At the r²SCAN+U level, ordered K₀.₂₅Li₀.₇₅F (P4mm) (spin-restricted) shows a crystallographic density D_x of 2.23 g/cm^3.